ZrHf2N4 (Cmcm) (temperature: 300, mass of: Hf, mass: 48.0) was studied in Boltzmann equation in r²SCAN, with Hf's mass set to 48, where its off-diagonal share of the phonon thermal conductivity at 300 K from r2SCAN Boltzmann transport with one atomic species assigned a different mass equals 4.08 %, its four-phonon scattering fraction for heat-carrying modes at 300 K from the Boltzmann transport equation with r2SCAN and an altered atomic mass for one element equals 8.6 %, its mean free path above which phonons carry half of the heat at 300 K (Boltzmann transport equation, r²SCAN, altered mass for one element) equals 20.0 nm, its r2SCAN phonon thermal conductivity in the a direction at 300 K from Boltzmann transport theory with one element's mass artificially altered equals 19.49 W/m-K, its r2SCAN lattice thermal conductivity κ_lat in the b direction at 300 K from the Boltzmann transport equation with one element's mass altered equals 11.64 W/m-K and its r²SCAN Boltzmann transport lattice thermal conductivity κ_lat along c at 300 K with an artificial mass for one element equals 9.26 W/m-K.
Within Boltzmann equation in r²SCAN, with Be's mass set to 79, MgBe2Se3 (Cc) (temperature: 300, mass of: Be, mass: 79.0) is found to have an off-diagonal share of the phonon thermal conductivity at 300 K from r2SCAN Boltzmann transport with one atomic species assigned a different mass of 1.75 %, a four-phonon scattering fraction for heat-carrying modes at 300 K from the Boltzmann transport equation with r2SCAN and an altered atomic mass for one element of 6.1 %, a mean free path above which phonons carry half of the heat at 300 K (Boltzmann transport equation, r²SCAN, altered mass for one element) of 93.3 nm, a r2SCAN phonon thermal conductivity in the a direction at 300 K from Boltzmann transport theory with one element's mass artificially altered of 10.28 W/m-K, a r2SCAN lattice thermal conductivity κ_lat in the b direction at 300 K from the Boltzmann transport equation with one element's mass altered of 10.17 W/m-K and a r²SCAN Boltzmann transport lattice thermal conductivity κ_lat along c at 300 K with an artificial mass for one element of 10.23 W/m-K.